Simulation summary

beta-Ga2O3
functional: hybrid DFT (HSE06)
HSE06 Fermi surface complexity factor for electrons: 1
HSE06 conduction-band effective mass in the light-mass direction: 0.27 mₑ
HSE06 conduction-band effective mass in the heavy-mass direction: 0.28 mₑ
assured Fermi surface complexity factor for electrons from HSE06: 1
assured HSE06 electron DOS effective mass: 0.27 mₑ
smallest HSE06 direct gap between the first and second conduction bands near the band edge (up to 5 eV): 3.39 eV

polar orthorhombic HfO2 (space group #29), native oxygen interstitial (O_i)
functional: the study of a defect (r²SCAN, against HSE06's band edges)
ΔHf of the defect at EF = E_VBM + Eg/2 in its most favorable growth limit: 1.15 eV
interstitial E_f at EF = Eg/2 (elemental chemical potential): 0.05 eV

Sc3Ga5O12 (space group #230)
functional: DFT (r2SCAN)
total magnetic moment per atom: 0.00 μB per atom

Au2InBi (space group #6), neutral bismuth monovacancy (VBi), Bi-rich growth conditions
functional: DFT (r2SCAN)
defect formation energy: 0.72 eV

CdZn4Se4S (space group #44)
functional: DD-RSH-CAM with spin-orbit coupling
calculated band gap: 2.73 eV

(001)-oriented tetragonal Cu2CdGeSe4 surface, slab: large
functional: the study of adsorption in HSE06+D4 (starting from r²SCAN's structures)
ΔE_ads of H (HSE06-D4): 1.209 eV

Sr6HfO8 (space group Fm-3m)
functional: r²SCAN0
total magnetic moment per atom: 0.00 μB per atom

stannite Cu2CdSnTe4
functional: hybrid DFT (HSE06)
calculated band gap: 0.71 eV

(0001)-oriented Bi2SnSe4 surface (space group #166)
functional: HSE06, as a correction to r²SCAN+rVV10
ionisation energy (IE) of the most stable crystal face calculated with HSE06: 5.70 eV
electron affinity χ calculated with HSE06: 4.96 eV

Dy2Fe12Al5 (space group #160)
functional: DFT (r2SCAN)
ΔEf: -0.17 eV atom⁻¹

beta-Si3N4 (space group P63/m), interstitial O
functional: r²SCAN, against HSE06's band edges
donor depth below Ec: 4.84 eV
acceptor ionisation energy (EA − EV): 1.68 eV
depth of the defect's deepest level from the nearer band edge: 2.59 eV

BiInO4 (space group Cmmm)
functional: hybrid DFT (HSE06)
total magnetic moment per atom: 0.00 μB per atom

HfSnO4 (space group #13), neutral oxygen monovacancy (VO)
functional: hybrid DFT (HSE06)
total magnetic moment change ΔM upon vacancy formation: 0.00 μ_B

In2TiO5 (space group Pnma), (013) surface
functional: DFT (r2SCAN)
surface energy per unit area: 1.09 J/m²

(011)-oriented Sc2Si2O7 surface (space group #11)
functional: r²SCAN+rVV10
surface energy per unit area: 1.31 J/m²

Ru2TaIn (space group #123)
functional: DFT (r2SCAN)
average volume per atom: 16.1 Å3/atom

BaAu3In3 (space group #59)
functional: r²SCAN+rVV10
modulus of rigidity (G): 27 GPa
Young's modulus of elasticity: 71 GPa

Cd31Be8RuTe40 (space group #1)
functional: r²SCAN+rVV10
modulus of rigidity (G): 17 GPa
Young's modulus of elasticity: 46 GPa

(111)-oriented Y3In5 surface (space group #63)
functional: DFT (r2SCAN)
remark: on (111), next to Y
activation barrier Ea for H2(ads) dissociation calculated with the r2SCAN functional: 0.14 eV
energy of the H2 dissociation transition state with the r2SCAN functional: -0.08 eV

ordered ZnTe0.25Se0.75 (space group #25)
functional: DD-RSH-CAM with spin-orbit coupling
calculated band gap: 2.41 eV

Fe6Ga2B (space group #225)
functional: DFT (r2SCAN)
highest magnetic moment on any atom: 2.46 μ_B
magnetisation μ0M: 1.61 T
unsigned degree of spin polarisation at EF: 60 %
ferromagnetic stabilization energy relative to the lowest competing magnetic order: 126 meV per magnetic atom

ScAsTe (space group #62)
functional: DFT (r2SCAN)
average volume per atom: 22.5 Å3/atom

Ni7GeO16 (space group #164)
functional: r²SCAN+U+rVV10
ρ_calc: 5.23 g/cm^3
E_hull (compound itself excluded from the hull): 176 meV/atom

Hg3VO2F6 (space group #166)
functional: r²SCAN+rVV10
ρ_calc: 7.87 g/cm^3
E_hull (compound itself excluded from the hull): 1 meV/atom
cohesive energy: 3.47 eV atom⁻¹